monoclinic ordered Cd0.4Hg0.2Zn0.4Se (space group Cm, #8) by DFT-PBE → energy of formation -0.56 eV per atom
orthorhombic ordered TaAs0.5P0.5 (space group Imm2, #44), Ge_P center, on 1 of 9 sublattice sites by DFT-PBE → substitution energy 1.67 eV
cubic Al4P3N (space group P-43m, #215), Ge_P center, on 1 of 12 sublattice sites by hybrid DFT (HSE06) (remark: doubtful) → net spin moment of the cell 0.999 μB
tetragonal W2MoSi6 (space group I4/mmm, #139) by DFT-PBEsol → density of states within about 0.2 eV of the Fermi level 0.088 states/eV per atom, shear modulus (Hill average) 196.9 GPa, Young's modulus (Hill average) 458.9 GPa, elastic constant C11 432.5 GPa, elastic constant C12 126.2 GPa, elastic constant C13 98.96 GPa
rhombohedral CdGe3S4 (space group R3m, #160) by DFT (r2SCAN) (remark: doubtful) → density of states within about 0.4 eV of the Fermi level 0.038 states/eV per atom
CoPtNiAl3 (space group C2/m), (110) surface, 9.7 Å film by DFT-PBE → density of states within about 0.2 eV of the Fermi level 0.492 states/eV per atom, largest spin moment on one atom 0.000 μB
monoclinic SnPtS4 (space group C2/m, #12), two-dimensional crystal, 2L by PBE0@PBE → electron affinity 4.52 eV
hexagonal TaC (space group P63/mmc, #194) by DFT-PBE → lattice constant a 3.710 Å, lattice constant c 4.418 Å, density 12.17 g/cm³, mean distance to the nearest neighbour 2.142 Å, shortest distance between two atoms 2.142 Å [observed: TaC (face-centred cubic, Fm-3m): density = 14.3 g/cm³]
beta-SiC, H_i^{0} center, 54-site supercell, μ_C at the C-rich limit by DFT (LDA) (remark: doubtful: it includes the strain energy of another functional's geometry) → defect formation energy 2.14 eV
monoclinic FePtGeSi (space group P21, #4), (100) face, slab thickness = 4.7 Å by DFT-PBE (remark: doubtful) → mean distance to the nearest neighbour 2.317 Å, distance between the film's outermost nuclei 3.302 Å, shortest distance between two atoms 2.265 Å
rhombohedral Rh2O3 (space group R-3c, #167), (0001) face, slab thickness = 9.3 Å by DFT (r2SCAN) → electron affinity 4.48 eV
tetragonal TaSbO4F2 (space group I-42m, #121) by DFT (LDA) (remark: doubtful: it includes the strain energy of another functional's geometry) → energy of formation -2.48 eV per atom
tetragonal TiMoN (space group I41md, #109), (110) face, slab thickness = 4.4 Å by DFT-PBEsol → work function 3.71 eV
orthorhombic ordered TiW0.5Mo0.5Si2 (space group Pmm2, #25), Sb_Si center (next to 2 Mo, 6 Si, 3 Ti and 1 W), 6.25% Sb substitution by DFT (r2SCAN) → lattice constant a 3.151 Å, lattice constant b 7.759 Å, lattice constant c 4.894 Å, mean distance from the doped site to its 12 nearest neighbours 2.874 Å, change in volume per atom 2.216 %
monoclinic SrCuOS (space group Pm, #6), Se_S center (next to 1 Cu), on 1 of 8 sublattice sites by DFT (r2SCAN) (remark: doubtful) → density of states within about 0.4 eV of the Fermi level 0.313 states/eV per atom
TiGeO4 (space group Cmmm), (010) surface, 16.1 Å film by DFT-PBEsol → ionization potential 7.63 eV